DFT results

| formula | symmetry | system | theory | remark | result |
|---|---|---|---|---|---|
| Li3Nb4VO12 | P1 | - | r2SCAN, for the best-conducting or the mean polarisation | above a zero of ε1 at 0.78 eV that is too damped to count | energy ħω_pl of the lowest plasma resonance (highest-conductivity or mean polarisation) 22.96 eV |
| ZrNiIr intermetallic | Imma, No. 74 | (112) face, non-spin-polarized | r2SCAN | - | surface energy γ 2.24 J/m2 |
| TiSnO₄ (titanium tin oxide) | Cmmm, No. 65 | - | r2SCAN | - | calculated density 5.67 g/cm3; energy above the lowest-energy combination of other phases 25 meV/atom; cohesive energy 5.79 eV atom⁻¹ |
| Sr₂Bi₄Ti₅O₁₈ (strontium bismuth titanium oxide) | P1, No. 1 | - | r2SCAN+rVV10 | - | cell volume per atom 12.5 Å3/atom |